Simulation summary

r²SCAN + SOC predicts that trigonal Cl6 Cs1 Ga1 Hf1 [P-31c] has a hole-band spin splitting of 0.00 meV, a linear spin-splitting coefficient for holes of 0.00 eV Å, a conduction-band spin splitting Δ_c of 0.00 meV and a conduction-band spin-splitting constant α of 0.00 eV Å.
r²SCAN+rVV10 predicts that triclinic C₁₆H₁₂N₂S [P-1] has an average volume per atom of 10.1 Å³ per atom.
r²SCAN+rVV10 gives tetragonal Cl3 Eu1 Fr1 [I4/mcm] a heat of formation of -2.61 eV/atom.
DFT (r2SCAN) gives tetragonal Co2 La2 Mg1 [P4/mbm] an average QTAIM charge of La of 1.10 e, an average QTAIM charge of Mg of 0.50 e and an average QTAIM charge of Co of -1.35 e.